When dissociative ionization of gas-phase SiCl2(SH) by electron impact to give SiCl(SH)⁺ + Cl + 2e⁻ is calculated with PBE0-D3(BJ)//ωB97X-D3(BJ) (remark: not checked against measurements), the thermodynamic energy threshold E_thr at 0 K is 11.90 eV.
We ran ωB97X-D3(BJ) on gaseous SiCl3(SH) (name: trichloro(sulfanyl)silane) and found that its r(Si-Cl) (center to ligand) is 2.023 Å, its distance between Si and S is 2.097 Å, its minimum Cl-Si-Cl angle is 107 °, its maximum Cl-Si-Cl angle is 110 °, its minimum bond angle θ(Cl–Si–S) is 106 ° and its largest Cl–Si–S bond angle is 112 °.
We ran r²SCAN on an O atom (bonded to 3 In; 2.25 Å from the defect) at interstitial H (charge -1; as H on metal; nearest metals Zn at 1.6 Å, In at 1.8 Å, In at 3.0 Å, Ga at 3.2 Å and In at 3.2 Å) in amorphous In-Ga-Zn oxide (In:Ga:Zn = 4:1:1) (remark: such values missed their lab check; a learned potential made the glass; usually not the lowest form at this charge) and found that its NQCC C_Q for ¹⁷O is 3.48 MHz and its electric-field-gradient (EFG) asymmetry η is 0.48.
When the reaction O-H* + Hf(MeCp)2Me(OMe) → O-Hf(MeCp)2(OMe)* + CH4 (Hf(MeCp)2Me(OMe) = methoxo(methyl)bis(methylcyclopentadienyl)hafnium) on amorphous MoO3 with 4.1 OH per nm² (a model of molybdenum's native oxide) (1.46 nm² cell) is calculated with rev-vdW-DF2//r2SCAN+rVV10 (remark: not checked against measurements; one patch of a glass that a learned potential made), the ΔEr for non-interacting reactants going to non-interacting products is -2.26 eV and the ΔE, separated reactants → separated products, annealed surface is -2.36 eV.
When polar orthorhombic Hf0.5Zr0.5O2 whose cation sites are 6.25% Al and 3.12% Si, with 1.56% of the O sites vacant to compensate (stress-free, single Zr15Hf14Al2SiO63 special quasirandom structure, collective polarization reversal through the Pbcm intermediate with oxygen crossing the cation planes) is calculated with r2SCAN+rVV10 (remark: this method missed its lab check; the polar phase is strongly distorted; real films switch at far lower fields), the Ec,int from the path's maximum slope, forward direction is 15.0 MV/cm and the intrinsic coercive field from the maximum slope of the switching path, backward is 35.4 MV/cm.
We ran optB88-vdW//rev-vdW-DF2 on the reaction Co(CO)* → Co* + CO* on Si-terminated CoSi2(111) precovered with 16.1 Si per nm² (1.12 nm² surface supercell) (remark: the same calculation in rev-vdW-DF2 missed its lab check on clean surfaces' barriers; the saddle has no imaginary mode on a rigid slab; the top lies below the separated reactants or products) and found that its activation energy from the adsorbed reactant is 1.81 eV, its reverse activation barrier from the separately adsorbed products is -0.02 eV and its change in apparent activation energy relative to the clean surface, both measured from the gas phase is 0.82 eV.
When the reaction Ru(chd)(CO)3 → Ru(chd)(CO)2* + CO* (with further changes of bonds; Ru(chd)(CO)3 = tricarbonyl(1,3-cyclohexadiene)ruthenium) on bare C54-TiSi2(001) (1.57 nm² cell) is calculated with rev-vdW-DF2//r2SCAN+rVV10 (remark: not checked against measurements; other bonds change too; the slab has a lower form), the reaction energy from the separated reactants to the adsorbed products is -3.19 eV.
We ran PBEsol on the band of the skeletal bend at Al bonded to six O (mixed with the antisymmetric Al-O stretch of O bonded to two Al and Hf; skeletal bend at Hf bonded to six O; one mode per cell) at the reacting site after the step O-H* + Hf(OMe)4 → O-Hf(OMe)3* + MeOH on (0001)-oriented α-Al2O3 with a hydroxylated surface (15.3 bridging OH sites/nm²) (1.4 nm² supercell) (remark: not checked against measurements; the product may have lower forms; less sure, as it couples to atoms that were held; rough, from few k-points) and found that its absolute IR intensity A per cell (E ∥ surface, both directions summed) is 140 km/mol.
When the reaction O-H* + Ru(EtCp)(dmpd) → O-Ru(dmpd)* + EtCpH (Ru(EtCp)(dmpd) = (2,4-dimethylpentadienyl)(ethylcyclopentadienyl)ruthenium) on amorphous HfO2 with 6.7 OH/nm² (1.19 nm² surface unit cell) is calculated with r2SCAN+rVV10 (remark: one patch of a glass that a learned potential made), the product-state length of the newly formed Ru–O bond is 2.06 Å.
When the reaction O-H* + Ru(EtCp)2 → O-Ru(EtCp)* + EtCpH (Ru(EtCp)2 = bis(ethylcyclopentadienyl)ruthenium) at a full inhibitor layer of trimethoxy(propyl)silane (bound by Si(nPr)(OMe)3 + H* → SiC5H13O2* + CH4O; 1.6 per nm²), less one molecule per cell, on amorphous Ta2O5 with 4.7 OH/nm² (1.27 nm² surface unit cell) is calculated with HSE06-D3(BJ)//r2SCAN+rVV10 (remark: not checked against measurements; from a constrained structure, not a true saddle; one patch of a glass that a learned potential made; the slab has a lower form), the TS energy relative to separated reactants is -0.17 eV, the Ea from the adsorbed state is 1.11 eV and the ETS(inhibited) − ETS(uninhibited), each at its best site is -0.27 eV.
We ran transition-state theory on rev-vdW-DF2 on r2SCAN+rVV10 geometries on one Xe atom in hydrogenated amorphous silicon carbon nitride (SiCN:H) with 21 at.% H (model composition Si46N32C26H28) (remark: not checked against measurements; the glass is a bond-switching model; uncertain by an order of magnitude or more; a real film may be far more permeable; in some cells counted from a lower form of the glass, or the gas only turns or shifts at the saddle) and found that its base-10 logarithm of the dilute-gas permeability P in mol/(m s Pa) at 25 °C, median across 5 cells is -91.5, its base-10 logarithm of the dilute-gas permeability P in mol/(m s Pa) at 200 °C, median across 5 cells is -63.1 and its base-10 logarithm of the dilute-gas permeability P in mol/(m s Pa) at 400 °C, median across 5 cells is -48.6.
We ran LAK on r2SCAN geometries on an O atom (bonded to 2 In and 1 Zn; to 2 In and 2 Zn without the defect; 3.39 Å from the defect) at an O vacancy holding one H (charge -1; as H on metal; the missing O was bonded to 2 In and 1 Zn; nearest metals In at 1.9 Å, Zn at 2.1 Å, In at 2.2 Å, In at 3.2 Å and Zn at 3.6 Å) in amorphous In-Zn-O with In:Zn = 1:1 (remark: such values missed their lab check; a learned potential made the glass; the structure isn't a minimum in HSE06; it may ionize in a larger cell; metals trap two of the electrons, and in HSE06 such forms are almost never as stable as charge +1) and found that its NQCC C_Q for ¹⁷O is -1.79 MHz.